Calculated properties

1. AlSi4C4N (P3m1, trigonal): DFT-HSE06 calculated bandgap 2.43 eV
2. BiGaCl6(11-2) surface (Cm, monoclinic): r2SCAN+rVV10 surface energy per unit area 0.19 J/m²
3. Bi2FePdO6 (P-1, triclinic): r2SCAN+U+rVV10 formation energy -1.21 eV atom⁻¹
4. WNF (P4/nmm, tetragonal): DFT-r2SCAN theoretical density 10.18 g/cm3, E_hull (compound itself excluded from the hull) 278 meV per atom, atomization energy per atom 5.71 eV atom⁻¹, Fermi-level density of states 0.27 per eV per atom
5. RuNbO4 (I41md, tetragonal), bands: r2scan, kelvin: 600: r2SCAN+DMFT on the frontier bands at 600 K, paramagnetic PM-phase bandgap Eg with the frontier bands treated in DMFT 0.0 eV, paramagnetic-state persistent on-site moment (one Cartesian component) from dynamical mean-field theory on the frontier bands 0.7 μ_B
6. InGaO (Pmma, orthorhombic): DFT-r2SCAN volume per atom 18.4 A^3/atom
7. LaFe2GeC (Cmcm, orthorhombic): DFT-r2SCAN frequency of the lowest Γ-point optical mode 103 cm⁻¹, frequency of the highest optical mode at q = 0 neglecting LO–TO splitting 690 cm⁻¹
8. TiMn4Co8Si3(100) surface (Pm-3m, cubic): DFT-r2SCAN surface energy per unit area 2.53 J/m²
9. Y2AgIn2 (P63/mmc, hexagonal): DFT-r2SCAN formation energy -0.46 eV atom⁻¹
10. trizinc diphosphate (Zn3(PO4)2) (Cmce, orthorhombic): DFT-r2SCAN incompressibility 88 GPa
11. Cu2RuO4 (Imm2): DFT-r2SCAN calculated bandgap 0.00 eV
12. NiBSb2 (Cmcm, orthorhombic): r2SCAN+rVV10 total magnetic moment per atom 0.00 μB/atom